Computed values

With r²SCAN, we obtain for Sc12Ni6Sb (Im-3, no. 204) a N(EF) including spin-orbit coupling of 1.00 per eV per atom.
With r²SCAN, we obtain for Ti2Co2Sn (R-3m) a N(EF) including spin-orbit coupling of 0.61 per eV per atom.
With r²SCAN, we obtain for Hf3PdPt2In2Al (Amm2, no. 38) a N(EF) including spin-orbit coupling of 0.23 per eV per atom.
Calculations on SrMg5Sn2 (Immm, no. 71) with r²SCAN yield a N(EF) including spin-orbit coupling of 0.28 per eV per atom.
With r²SCAN, we obtain for K3Ba3IrO8 (R-3m, no. 166) a N(EF) including spin-orbit coupling of 0.57 per eV per atom.
With r²SCAN, we obtain for Ca5LaAu6 (Cmmm) a N(EF) including spin-orbit coupling of 0.64 per eV per atom.
With r²SCAN, we obtain for PdCuAuIn (F-43m) a N(EF) including spin-orbit coupling of 0.32 per eV per atom.
Calculations on Ta2Nb8Rh (C2/m, no. 12) with r²SCAN yield a N(EF) including spin-orbit coupling of 0.96 per eV per atom and an atomization energy per atom with SOC of 6.57 eV/atom.
With r²SCAN, we obtain for Ba2Pt4InAs3 (P-4m2, no. 115) a N(EF) including spin-orbit coupling of 0.56 per eV per atom.
With r²SCAN, we obtain for IrCu2Zn (P4/mmm, no. 123) a N(EF) including spin-orbit coupling of 0.45 per eV per atom and an atomization energy per atom with SOC of 4.01 eV/atom.
Calculations on CoPdPt4 (P4/mmm) with r²SCAN yield a N(EF) including spin-orbit coupling of 1.20 per eV per atom.
Calculations on La2Pt3Al9 (C2/c, no. 15) with r²SCAN yield a N(EF) including spin-orbit coupling of 0.35 per eV per atom and an atomization energy per atom with SOC of 4.84 eV/atom.